Calculated properties

Formula; Symmetry; Case; Method; Remark; Result
GeSiO4; C2/m; at 3 GPa; vdW-DF-cx; -; theoretical smallest direct gap 2.925 eV
HfSi2C3; P3m1; -; DFT-r2SCAN; -; DOS within ~0.2 eV of EF 0.281 states/eV per atom
rhombohedral SnGeTe2; R-3m, rhombohedral; +1.2% biaxial strain parallel to (0001); DFT-PBEsol; -; "unit-cell edge length a 4.359 Å; c-axis length 20.94 Å; mass per unit volume 6.454 g/cm3; avg. NN distance rNN 3.028 Å; minimum first-shell distance around Sn 3.138 Å; longest Sn–neighbour distance in the first coordination sphere 3.138 Å"
orthorhombic Hf2ZrTiO8; C222, orthorhombic; +1.6% uniaxial strain parallel to [001]; PET-OMAD-S (machine-learned potential); -; atomic volume 13 Å^3/atom
cubic MnCoSe; F-43m, cubic; -; SevenNet-l3i5 (machine-learned potential); without LO-TO splitting; maximum zone-center phonon frequency (no LO-TO splitting) 200 cm-1
tetragonal NiMnSb; I-4m2, tetragonal; -; PET-OMat-S (machine-learned potential); not the ground state; ΔHf -0.2 eV per atom
CuAu-ordered GaAlAs2; -; +1% uniaxial strain parallel to [001]; PET-OMat-S (machine-learned potential); -; atomic volume 24 Å^3/atom
VCr3Si4; R3; -; DFT-r2SCAN; -; DOS within ~0.2 eV of EF 0.829 states/eV per atom